* amorphous SiO2 with 4.1×10¹⁴ OH/cm², reaction [C7H17NO2Si]H* + Hf(NMe2)4 → [C7H17NO2Si]Hf(NMe2)3* + HNMe2 (Hf(NMe2)4 = tetrakis(dimethylamido)hafnium) at a full inhibitor layer of (3-aminopropyl)triethoxysilane (bound by APTES + H* → SiC7H18NO2* + C2H6O; 1.4 per nm²), 1.45 nm² slab cell, gas phase at 10 Pa: transition-state theory on optB88-vdW//r2SCAN+rVV10 (remark: not checked against measurements; a higher saddle may lie on the way; one patch of a glass that a learned potential made; the slab has a lower form; with estimated vibrations) log10 of the surface reaction rate constant relative to the adsorbed state, k in s⁻¹, T = 250 °C 9.1
* 3-atom Cu cluster on TiN(111), with a full layer of O in the places of the next N, and H on one O in three, most stable configuration found, no reaction with the surface: RPBE (remark: the same calculation in r2SCAN+rVV10 missed its lab check; the intact adatom is only metastable; an idealized termination) energy gain per atom on clustering of isolated adatoms (positive if clustering is favorable) 1.23 eV, detachment energy of one atom to an isolated adatom 1.71 eV
* pyrrole adsorbed on β-Si3N4(0001) with 6.0 F and 6.0 NH per nm², adsorbed without dissociation, 0.67/nm²: ωB97M-V//r2SCAN+rVV10 (remark: not checked against measurements) E_ads (negative for stable adsorption) -0.48 eV
* diamond cubic Si (Fd-3m), N on Si's site next to Sb on Si's site, charge 0, atom: N with 3 Si at 1.83 to 1.84 Å, part of the defect: HSE06 ΔSCF on r2SCAN geometries (remark: such values missed their lab check; one k-point can split like atoms by about 0.3 eV) N 1s XPS chemical shift vs. N on the Si site (q = -1) 0.36 eV
* wurtzite AlN with Sc on 50% of the cation sites, with the dopants filling adjacent basal planes in turn, stress-free, Al24Sc24N48 cell, single domain: LDA piezoelectric strain coefficient d33 23.1 pm/V, piezoelectric strain coefficient d31 -9.5 pm/V, piezoelectric strain coefficient d15 -4.7 pm/V, d33,f (clamped film, along c) 9.98 pm/V
* wurtzite AlN with Sc on 8.33% of the cation sites, (0001) film at +3% biaxial strain, one quasi-random Al44Sc4N48 cell: r²SCAN (remark: not checked against measurements) a-axis lattice constant 3.240 angstrom, cell length c 4.881 angstrom
* SiHOC(CH3)(CHC(CH3)(O))(ads) → SiOC(CH3)(CHC(CH3)(O))(ads) + H(ads) on Ir(111): r2SCAN+rVV10//rev-vdW-DF2 (remark: not checked against measurements) Δ_rE for separately adsorbed species -0.08 eV
* a single Ni adatom on monolayer 1T-HfS2: PBEsol (remark: the same calculation in r2SCAN+rVV10 missed its lab check on metal adatoms) adatom adsorption energy, E_ads = E(slab+atom) − E(slab) − E(atom) -5.247 eV
* the Σ55 (756)[11-2] symmetric tilt grain boundary in fcc Rh: r2SCAN + Landauer transport (remark: this method missed its lab check) area-normalized resistance 0.295 fΩ m², average reflection probability R 39.7 %, G/A (Landauer) 1.343 ×10¹⁵ S/m²
* the reaction Ta(NH2)(HF)F* → Ta(NH2)F* + HF* on N-terminated ε-TaN(10-11): harmonic transition-state theory on rev-vdW-DF2 (remark: this method missed its lab check on barriers; freeing the products takes more than this barrier; a reactant or product has no intact minimum) log10 of the forward rate constant in s⁻¹ at 200 °C 12.0, log10 of the forward rate constant in s⁻¹ at 300 °C 12.2, log10 of the forward rate constant in s⁻¹ at 400 °C 12.3
* pristine (-111) facet of monoclinic-phase ZrO2, ordered monolayer of the carboxylic acid C19H38O2 (R-COOH → RCOO* + H*, R = octadecyl, H* on a surface anion), 2-molecule cell, 4.51 molecules/nm²: optB88-vdW on rev-vdW-DF2 geometries (remark: this kind of calculation missed its lab check; such changes were mostly too negative) work function change upon coating (vacuum level shift, no band bending) -1.31 eV
* amorphous HfO2 with 6.7×10¹⁴ OH/cm², MoCl5 adsorbed on a full inhibitor layer of 3-hexyne (bound by hexyne + H* → C6H11*; 2.5 per nm²), in-plane cell area 1.19 nm²: transition-state theory on optB88-vdW//r2SCAN+rVV10 (remark: not checked against measurements; one patch of a glass that a learned potential made; the adsorbed precursor is ionized, so this holds only at about one per cell; with estimated vibrations) activation energy for molecular desorption from the Arrhenius equation at 400 °C 0.86 eV, log10 of the rate coefficient for molecular desorption in s⁻¹ at 250 °C 8.2, log10 of the rate coefficient for molecular desorption in s⁻¹ at 400 °C 10.1, log10 of the rate coefficient for molecular desorption in s⁻¹ at 550 °C 11.3